Relaxed structures from a DFT study of Ru on Ti's site at the prismatic ⟨a⟩ edge dislocation in Ti (P63/mmc)

They can include metastable forms and reference structures, such as a clean host or a free molecule. Learned potentials proposed many of the starting structures, and made any amorphous part.

The defect in the dipole's cell (RuTi647), relaxed in PBEsol with the first 420 atoms held:
648
Lattice="39.0903 0 0 1.3669 30.2865 0 0 0 9.1859" pbc="T T T"
Ti 26.39 1.419 0.001
Ti 23.411 1.481 0.001
Ti 20.424 1.571 0.001
Ti 2.349 1.72 0.001
Ti 17.387 1.731 0.001
Ti 5.351 1.794 0.001
Ti 8.366 1.8 0.001
Ti 11.387 1.804 0.001
Ti 14.396 1.802 0.001
Ti 24.913 3.932 0.001
Ti 27.893 3.876 0.001
Ti 30.874 3.868 0.001
Ti 33.861 3.909 0.001
Ti 21.937 4.013 0.001
Ti 36.849 3.979 0.001
Ti 0.764 4.079 0.001
Ti 18.945 4.115 0.001
Ti 3.854 4.269 0.001
Ti 6.862 4.295 0.001
Ti 9.87 4.295 0.001
Ti 12.877 4.305 0.001
Ti 15.878 4.289 0.001
Ti 26.432 6.398 0.001
Ti 29.382 6.362 0.001
Ti 32.337 6.375 0.001
Ti 35.302 6.436 0.001
Ti 23.477 6.478 0.001
Ti 38.282 6.525 0.001
Ti 2.228 6.642 0.002
Ti 20.506 6.574 0.001
Ti 17.483 6.685 0.001
Ti 5.391 6.898 0.001
Ti 8.375 6.884 0.002
Ti 11.351 6.891 0.001
Ti 14.333 6.92 0.001
Ti 27.943 8.894 0.002
Ti 30.827 8.877 0.002
Ti 33.71 8.913 0.002
Ti 25.071 8.961 0.001
Ti 36.578 9 0.001
Ti 22.211 9.059 0.001
Ti 39.423 9.109 0.001
Ti 19.377 9.171 0.001
Ti 3.113 9.296 0.001
Ti 16.602 9.344 0.001
Ti 5.839 9.607 0.001
Ti 8.523 9.632 0
Ti 11.192 9.638 0.001
Ti 13.875 9.627 0
Ti 29.385 11.42 0.002
Ti 26.554 11.479 0.002
Ti 23.729 11.575 0.001
Ti 20.923 11.703 0.001
Ti 1.561 11.802 0.001
Ti 18.141 11.864 0.001
Ti 4.327 12.024 0.001
Ti 15.372 12.058 0
Ti 7.117 12.158 0
Ti 9.85 12.176 0
Ti 12.583 12.172 0
Ti 25.189 14.102 0.001
Ti 22.401 14.231 0.001
Ti 19.621 14.385 0.001
Ti 16.836 14.532 0
Ti 5.649 14.619 0
Ti 14.035 14.642 0
Ti 8.451 14.713 0
Ti 11.234 14.721 0
Ti 23.858 16.759 0.001
Ti 21.082 16.904 0.001
Ti 18.288 17.035 0.001
Ti 15.478 17.134 0
Ti 7.008 17.199 0
Ti 12.66 17.216 0
Ti 9.834 17.254 0
Ti 22.557 19.407 0.001
Ti 19.756 19.527 0.001
Ti 16.933 19.626 0.001
Ti 8.393 19.742 0
Ti 14.098 19.705 0
Ti 11.25 19.751 0
Ti 21.252 21.999 0.001
Ti 18.423 22.095 0.001
Ti 9.806 22.24 0
Ti 12.693 22.23 0
Ti 15.567 22.177 0
Ti 23.085 24.453 0.001
Ti 17.145 24.63 0.001
Ti 20.098 24.551 0.001
Ti 8.299 24.703 0.001
Ti 11.252 24.716 0.001
Ti 14.201 24.69 0
Ti 21.702 26.948 0.001
Ti 6.763 27.138 0.001
Ti 15.732 27.129 0.001
Ti 18.709 27.059 0.001
Ti 9.754 27.17 0.001
Ti 12.748 27.167 0.001
Ti 23.264 29.322 0.001
Ti 20.234 29.476 0.001
Ti 5.241 29.573 0.001
Ti 8.236 29.614 0.001
Ti 11.249 29.623 0.001
Ti 14.257 29.614 0.001
Ti 17.243 29.571 0.001
Ti 24.876 0.684 2.297
Ti 21.884 0.766 2.297
Ti 18.854 0.921 2.297
Ti 3.864 1.004 2.298
Ti 6.856 1.041 2.298
Ti 9.875 1.048 2.298
Ti 12.889 1.037 2.298
Ti 15.872 0.995 2.297
Ti 26.385 3.129 2.298
Ti 29.379 3.104 2.298
Ti 23.403 3.187 2.298
Ti 35.368 3.178 2.298
Ti 20.412 3.292 2.297
Ti 38.373 3.281 2.298
Ti 2.346 3.454 2.298
Ti 5.339 3.489 2.298
Ti 8.357 3.471 2.298
Ti 11.383 3.473 2.298
Ti 14.395 3.491 2.297
Ti 17.376 3.454 2.297
Ti 24.949 5.619 2.298
Ti 27.9 5.572 2.298
Ti 30.854 5.567 2.298
Ti 33.814 5.604 2.298
Ti 22 5.694 2.297
Ti 36.776 5.669 2.298
Ti 0.678 5.772 2.298
Ti 19.022 5.796 2.297
Ti 3.771 5.925 2.298
Ti 6.843 5.861 2.298
Ti 9.865 5.852 2.298
Ti 12.887 5.869 2.298
Ti 15.95 5.94 2.297
Ti 29.377 8.042 2.298
Ti 23.627 8.146 2.298
Ti 26.494 8.072 2.298
Ti 32.266 8.056 2.298
Ti 35.148 8.111 2.298
Ti 20.787 8.239 2.297
Ti 38.002 8.199 2.298
Ti 1.756 8.311 2.298
Ti 7.156 8.42 2.299
Ti 9.861 8.409 2.297
Ti 12.566 8.43 2.298
Ti 17.958 8.35 2.297
Ti 4.507 8.522 2.297
Ti 15.214 8.545 2.297
Ti 27.948 10.547 2.298
Ti 30.805 10.533 2.298
Ti 25.107 10.613 2.298
Ti 22.278 10.708 2.297
Ti 19.467 10.822 2.297
Ti 39.325 10.765 2.298
Ti 3.027 10.933 2.298
Ti 8.491 11.031 2.296
Ti 11.216 11.036 2.297
Ti 16.682 10.976 2.297
Ti 5.783 11.106 2.297
Ti 13.925 11.126 2.296
Ti 26.55 13.103 2.298
Ti 23.738 13.198 2.298
Ti 20.94 13.322 2.297
Ti 18.159 13.468 2.297
Ti 4.312 13.583 2.297
Ti 15.382 13.616 2.296
Ti 7.101 13.678 2.296
Ti 9.845 13.676 2.296
Ti 12.59 13.691 2.296
Ti 22.398 15.835 2.297
Ti 19.62 15.993 2.297
Ti 16.836 16.133 2.297
Ti 5.642 16.208 2.297
Ti 14.029 16.231 2.296
Ti 8.444 16.283 2.297
Ti 11.225 16.29 2.296
Ti 21.103 18.517 2.297
Ti 18.306 18.656 2.297
Ti 6.988 18.82 2.297
Ti 12.653 18.835 2.297
Ti 15.484 18.76 2.297
Ti 9.82 18.866 2.297
Ti 22.653 21.05 2.297
Ti 19.839 21.173 2.297
Ti 16.987 21.277 2.297
Ti 8.358 21.395 2.297
Ti 11.242 21.402 2.297
Ti 14.12 21.357 2.297
Ti 21.61 23.662 2.297
Ti 15.668 23.847 2.297
Ti 18.626 23.76 2.297
Ti 9.772 23.919 2.297
Ti 12.721 23.905 2.297
Ti 23.175 26.125 2.297
Ti 20.179 26.227 2.297
Ti 17.201 26.312 2.297
Ti 8.265 26.399 2.297
Ti 11.247 26.414 2.297
Ti 14.226 26.38 2.297
Ti 24.735 28.515 2.297
Ti 21.695 28.668 2.297
Ti 6.75 28.849 2.297
Ti 15.731 28.833 2.297
Ti 18.706 28.764 2.297
Ti 9.744 28.885 2.297
Ti 12.745 28.879 2.297
Ti 26.39 1.419 4.594
Ti 23.411 1.481 4.594
Ti 20.424 1.571 4.594
Ti 2.349 1.72 4.594
Ti 17.387 1.73 4.594
Ti 5.351 1.794 4.594
Ti 8.366 1.8 4.594
Ti 11.387 1.803 4.594
Ti 14.396 1.802 4.594
Ti 24.913 3.932 4.594
Ti 27.893 3.875 4.594
Ti 30.874 3.868 4.594
Ti 33.861 3.909 4.594
Ti 21.937 4.013 4.594
Ti 36.849 3.979 4.594
Ti 0.764 4.079 4.594
Ti 18.945 4.115 4.594
Ti 3.854 4.269 4.594
Ti 6.862 4.295 4.594
Ti 9.87 4.295 4.594
Ti 12.877 4.305 4.594
Ti 15.878 4.289 4.594
Ti 26.432 6.398 4.594
Ti 29.382 6.362 4.594
Ti 32.337 6.375 4.594
Ti 35.302 6.436 4.594
Ti 23.477 6.478 4.594
Ti 38.282 6.525 4.594
Ti 2.228 6.642 4.595
Ti 20.506 6.574 4.594
Ti 17.483 6.685 4.594
Ti 5.39 6.898 4.594
Ti 8.375 6.884 4.595
Ti 11.351 6.89 4.594
Ti 14.332 6.92 4.594
Ti 27.943 8.894 4.594
Ti 30.827 8.877 4.595
Ti 33.71 8.913 4.595
Ti 25.071 8.961 4.594
Ti 36.578 9 4.594
Ti 22.211 9.059 4.594
Ti 39.423 9.109 4.594
Ti 19.377 9.171 4.594
Ti 3.113 9.296 4.594
Ti 16.602 9.344 4.594
Ti 5.839 9.607 4.594
Ti 8.523 9.632 4.593
Ti 11.192 9.638 4.594
Ti 13.875 9.628 4.593
Ti 29.385 11.419 4.595
Ti 26.554 11.479 4.594
Ti 23.729 11.575 4.594
Ti 20.923 11.703 4.594
Ti 1.561 11.802 4.594
Ti 18.142 11.864 4.594
Ti 4.327 12.024 4.593
Ti 15.372 12.058 4.593
Ti 7.117 12.158 4.593
Ti 9.85 12.176 4.593
Ti 12.583 12.172 4.593
Ti 25.189 14.102 4.594
Ti 22.401 14.23 4.594
Ti 19.621 14.385 4.594
Ti 16.836 14.532 4.593
Ti 5.649 14.619 4.593
Ti 14.035 14.642 4.593
Ti 8.451 14.714 4.593
Ti 11.234 14.721 4.593
Ti 23.858 16.759 4.594
Ti 21.082 16.904 4.594
Ti 18.288 17.035 4.594
Ti 15.478 17.134 4.593
Ti 7.008 17.199 4.593
Ti 12.66 17.216 4.593
Ti 9.834 17.254 4.593
Ti 22.557 19.407 4.594
Ti 19.756 19.527 4.594
Ti 16.933 19.626 4.593
Ti 8.393 19.742 4.593
Ti 14.098 19.705 4.593
Ti 11.25 19.751 4.593
Ti 21.252 21.999 4.594
Ti 18.423 22.095 4.593
Ti 9.806 22.24 4.593
Ti 12.693 22.23 4.593
Ti 15.567 22.177 4.593
Ti 23.085 24.453 4.594
Ti 17.145 24.63 4.593
Ti 20.098 24.551 4.594
Ti 8.299 24.703 4.593
Ti 11.252 24.716 4.593
Ti 14.201 24.69 4.593
Ti 21.702 26.948 4.594
Ti 6.763 27.138 4.594
Ti 15.732 27.129 4.594
Ti 18.709 27.059 4.594
Ti 9.754 27.17 4.594
Ti 12.748 27.167 4.594
Ti 23.264 29.322 4.594
Ti 20.234 29.476 4.594
Ti 5.241 29.573 4.594
Ti 8.236 29.614 4.594
Ti 11.249 29.623 4.594
Ti 14.257 29.615 4.594
Ti 17.243 29.571 4.594
Ti 24.876 0.684 6.89
Ti 21.884 0.766 6.89
Ti 18.854 0.92 6.89
Ti 3.864 1.004 6.89
Ti 6.856 1.041 6.891
Ti 9.875 1.048 6.891
Ti 12.889 1.037 6.89
Ti 15.872 0.995 6.89
Ti 26.385 3.129 6.891
Ti 29.379 3.104 6.891
Ti 23.403 3.187 6.89
Ti 35.368 3.178 6.891
Ti 20.412 3.292 6.89
Ti 38.373 3.281 6.891
Ti 2.346 3.454 6.891
Ti 5.339 3.489 6.891
Ti 8.357 3.471 6.891
Ti 11.383 3.473 6.891
Ti 14.395 3.491 6.89
Ti 17.376 3.454 6.89
Ti 24.949 5.619 6.891
Ti 27.901 5.572 6.891
Ti 30.854 5.567 6.891
Ti 33.814 5.604 6.891
Ti 22 5.694 6.89
Ti 36.776 5.669 6.891
Ti 0.678 5.773 6.891
Ti 19.022 5.796 6.89
Ti 3.771 5.925 6.891
Ti 6.843 5.861 6.89
Ti 9.865 5.852 6.891
Ti 12.887 5.869 6.891
Ti 15.95 5.94 6.89
Ti 29.377 8.042 6.891
Ti 23.627 8.146 6.891
Ti 26.494 8.072 6.891
Ti 32.266 8.056 6.891
Ti 35.148 8.111 6.891
Ti 20.787 8.239 6.89
Ti 38.002 8.199 6.891
Ti 1.756 8.311 6.891
Ti 7.156 8.42 6.893
Ti 9.861 8.409 6.89
Ti 12.566 8.43 6.89
Ti 17.958 8.35 6.89
Ti 4.507 8.522 6.89
Ti 15.214 8.545 6.89
Ti 27.948 10.547 6.891
Ti 30.805 10.533 6.891
Ti 25.107 10.613 6.891
Ti 22.278 10.708 6.89
Ti 19.467 10.822 6.89
Ti 39.325 10.765 6.891
Ti 3.027 10.933 6.891
Ti 8.491 11.031 6.889
Ti 11.216 11.037 6.89
Ti 16.682 10.977 6.89
Ti 5.783 11.106 6.89
Ti 13.925 11.126 6.889
Ti 26.55 13.103 6.891
Ti 23.738 13.198 6.891
Ti 20.94 13.322 6.89
Ti 18.159 13.468 6.89
Ti 4.312 13.583 6.89
Ti 15.382 13.616 6.889
Ti 7.101 13.678 6.889
Ti 9.845 13.676 6.89
Ti 12.59 13.691 6.889
Ti 22.398 15.835 6.89
Ti 19.62 15.993 6.89
Ti 16.835 16.133 6.89
Ti 5.642 16.209 6.89
Ti 14.029 16.231 6.89
Ti 8.444 16.283 6.89
Ti 11.226 16.29 6.89
Ti 21.103 18.517 6.89
Ti 18.306 18.656 6.89
Ti 6.988 18.82 6.89
Ti 12.653 18.835 6.89
Ti 15.484 18.76 6.89
Ti 9.82 18.866 6.89
Ti 22.653 21.05 6.89
Ti 19.839 21.173 6.89
Ti 16.987 21.277 6.89
Ti 8.358 21.395 6.89
Ti 11.242 21.402 6.89
Ti 14.12 21.357 6.89
Ti 21.61 23.662 6.89
Ti 15.668 23.847 6.89
Ti 18.626 23.76 6.89
Ti 9.772 23.919 6.89
Ti 12.721 23.905 6.89
Ti 23.175 26.124 6.89
Ti 20.179 26.227 6.89
Ti 17.201 26.312 6.89
Ti 8.265 26.399 6.89
Ti 11.247 26.414 6.89
Ti 14.226 26.38 6.89
Ti 24.735 28.515 6.89
Ti 21.695 28.668 6.89
Ti 6.75 28.849 6.89
Ti 15.731 28.832 6.89
Ti 18.706 28.764 6.89
Ti 9.744 28.885 6.89
Ti 12.745 28.879 6.89
Ti 29.387 1.386 0.001
Ti 32.386 1.412 0.001
Ti 35.377 1.469 0.001
Ti 38.379 1.552 0.001
Ti 32.224 11.428 0.002
Ti 35.053 11.506 0.001
Ti 37.871 11.627 0.001
Ti 27.997 14.018 0.002
Ti 30.794 13.977 0.002
Ti 33.585 14.029 0.002
Ti 36.383 14.132 0.001
Ti 39.158 14.315 0.001
Ti 2.849 14.494 0.001
Ti 26.639 16.633 0.002
Ti 29.43 16.586 0.002
Ti 32.178 16.597 0.001
Ti 34.907 16.648 0.002
Ti 37.683 16.818 0.001
Ti 1.379 16.99 0.001
Ti 4.187 17.103 0.001
Ti 28.087 19.156 0.002
Ti 25.337 19.265 0.001
Ti 30.812 19.256 0.002
Ti 36.207 19.268 0.001
Ti 33.566 19.351 0.001
Ti 38.958 19.459 0.001
Ti 2.696 19.591 0.001
Ti 5.542 19.678 0
Ti 26.789 21.735 -0.001
Ti 29.446 21.846 -0.001
Ti 24.066 21.887 0.001
Ti 32.172 21.893 0
Ru 34.732 21.983 0.002
Ti 37.299 21.96 0.001
Ti 1.152 22.054 0.001
Ti 4.022 22.136 0.001
Ti 6.909 22.207 0.001
Ti 26.212 24.338 0.001
Ti 35.451 24.317 0.001
Ti 29.281 24.405 0.001
Ti 32.358 24.411 0.001
Ti 38.459 24.44 0.001
Ti 2.367 24.575 0.001
Ti 5.338 24.651 0.001
Ti 24.743 26.786 0.001
Ti 27.741 26.776 0.001
Ti 30.784 26.779 0.001
Ti 33.807 26.788 0.001
Ti 36.804 26.832 0.001
Ti 39.86 26.954 0.001
Ti 3.771 27.069 0.001
Ti 29.252 29.215 0.001
Ti 32.277 29.226 0.001
Ti 26.252 29.254 0.001
Ti 35.284 29.263 0.001
Ti 38.272 29.318 0.002
Ti 2.233 29.474 0.001
Ti 27.875 0.651 2.297
Ti 30.893 0.655 2.298
Ti 33.897 0.69 2.298
Ti 36.902 0.769 2.297
Ti 0.865 0.93 2.299
Ti 32.375 3.127 2.297
Ti 33.66 10.569 2.299
Ti 36.502 10.655 2.297
Ti 29.373 13.04 2.298
Ti 32.207 13.043 2.298
Ti 35.033 13.126 2.298
Ti 37.845 13.245 2.298
Ti 1.539 13.409 2.296
Ti 30.786 15.546 2.291
Ti 27.987 15.601 2.294
Ti 33.578 15.597 2.304
Ti 25.188 15.699 2.296
Ti 36.381 15.723 2.291
Ti 39.156 15.917 2.296
Ti 2.838 16.095 2.299
Ti 29.427 18.09 2.294
Ti 32.154 18.09 2.276
Ti 26.65 18.174 2.297
Ti 34.899 18.181 2.292
Ti 23.88 18.349 2.297
Ti 37.658 18.417 2.305
Ti 1.334 18.615 2.296
Ti 4.15 18.734 2.295
Ti 28.126 20.619 2.296
Ti 30.79 20.635 2.292
Ti 25.412 20.862 2.297
Ti 36.026 20.894 2.274
Ti 38.809 21.127 2.271
Ti 2.583 21.243 2.295
Ti 5.466 21.333 2.297
Ti 27.804 23.343 2.296
Ti 33.796 23.317 2.265
Ti 30.792 23.383 2.288
Ti 24.653 23.555 2.297
Ti 36.902 23.581 2.324
Ti 39.949 23.717 2.303
Ti 3.849 23.811 2.296
Ti 6.815 23.884 2.297
Ti 26.251 25.972 2.298
Ti 29.259 25.972 2.296
Ti 32.285 25.968 2.303
Ti 35.273 25.988 2.294
Ti 38.355 26.149 2.291
Ti 2.289 26.265 2.301
Ti 5.28 26.344 2.298
Ti 27.736 28.466 2.298
Ti 30.764 28.466 2.295
Ti 33.785 28.478 2.293
Ti 36.786 28.534 2.305
Ti 39.843 28.688 2.297
Ti 3.763 28.786 2.297
Ti 33.425 20.598 2.373
Ti 29.386 1.387 4.594
Ti 32.384 1.414 4.594
Ti 35.377 1.464 4.594
Ti 38.378 1.551 4.594
Ti 32.222 11.426 4.595
Ti 35.056 11.501 4.594
Ti 37.87 11.624 4.594
Ti 27.992 14.017 4.595
Ti 30.791 13.975 4.595
Ti 33.584 14.012 4.594
Ti 36.386 14.134 4.594
Ti 39.162 14.314 4.594
Ti 2.848 14.491 4.594
Ti 26.636 16.628 4.594
Ti 29.414 16.566 4.595
Ti 32.141 16.57 4.594
Ti 34.93 16.625 4.594
Ti 37.685 16.811 4.594
Ti 1.374 16.992 4.594
Ti 4.19 17.103 4.593
Ti 33.481 19.09 4.594
Ti 28.082 19.151 4.595
Ti 30.795 19.236 4.594
Ti 25.335 19.26 4.594
Ti 36.185 19.303 4.594
Ti 38.981 19.482 4.594
Ti 2.711 19.582 4.594
Ti 5.544 19.676 4.594
Ti 26.79 21.732 4.592
Ti 34.739 21.746 4.594
Ti 24.067 21.888 4.594
Ti 29.434 21.854 4.593
Ti 32.114 21.857 4.593
Ti 37.435 21.892 4.594
Ti 1.162 22.031 4.594
Ti 4.025 22.136 4.593
Ti 6.91 22.207 4.593
Ti 26.21 24.335 4.594
Ti 29.272 24.411 4.594
Ti 32.307 24.411 4.594
Ti 35.319 24.363 4.594
Ti 38.465 24.471 4.594
Ti 2.377 24.569 4.594
Ti 5.337 24.65 4.594
Ti 24.743 26.786 4.594
Ti 27.738 26.778 4.594
Ti 30.77 26.795 4.594
Ti 33.8 26.798 4.594
Ti 36.794 26.793 4.594
Ti 39.841 26.953 4.594
Ti 3.772 27.072 4.594
Ti 29.251 29.221 4.594
Ti 32.272 29.226 4.594
Ti 26.25 29.255 4.594
Ti 35.271 29.261 4.594
Ti 38.273 29.319 4.594
Ti 2.232 29.47 4.594
Ti 33.425 20.598 6.815
Ti 27.875 0.651 6.892
Ti 30.893 0.655 6.891
Ti 33.896 0.69 6.89
Ti 36.902 0.769 6.891
Ti 0.866 0.93 6.89
Ti 32.375 3.127 6.891
Ti 33.66 10.569 6.891
Ti 36.502 10.655 6.892
Ti 29.373 13.04 6.891
Ti 32.207 13.043 6.891
Ti 35.033 13.126 6.89
Ti 37.845 13.246 6.89
Ti 1.539 13.409 6.891
Ti 30.786 15.546 6.898
Ti 27.987 15.601 6.895
Ti 33.578 15.598 6.885
Ti 25.188 15.699 6.891
Ti 36.381 15.723 6.898
Ti 39.156 15.916 6.892
Ti 2.838 16.095 6.888
Ti 29.427 18.09 6.895
Ti 32.154 18.09 6.912
Ti 26.65 18.174 6.891
Ti 34.899 18.181 6.896
Ti 23.88 18.349 6.891
Ti 37.658 18.417 6.883
Ti 1.334 18.615 6.892
Ti 4.15 18.734 6.893
Ti 28.126 20.619 6.893
Ti 30.79 20.635 6.897
Ti 25.412 20.862 6.889
Ti 36.025 20.895 6.915
Ti 38.809 21.126 6.917
Ti 2.583 21.243 6.892
Ti 5.465 21.334 6.89
Ti 27.804 23.343 6.894
Ti 33.796 23.317 6.923
Ti 30.792 23.382 6.901
Ti 24.653 23.555 6.891
Ti 36.903 23.582 6.864
Ti 39.948 23.717 6.885
Ti 3.849 23.81 6.892
Ti 6.816 23.885 6.89
Ti 26.252 25.972 6.89
Ti 29.259 25.972 6.891
Ti 32.285 25.968 6.885
Ti 35.272 25.988 6.894
Ti 38.355 26.149 6.897
Ti 2.289 26.265 6.887
Ti 5.279 26.344 6.89
Ti 27.736 28.466 6.889
Ti 30.764 28.467 6.893
Ti 33.784 28.478 6.895
Ti 36.786 28.534 6.884
Ti 39.843 28.688 6.891
Ti 3.763 28.786 6.891
